Computed values

[rev-vdW-DF2] CH3CH2C* on Ru(0001): d_min(C–Ru), adsorbate C to surface Ru = 2.02 angstrom, d_max(C-C) within the adsorbate = 1.53 angstrom, C–H bond length in the adsorbate = 1.10 angstrom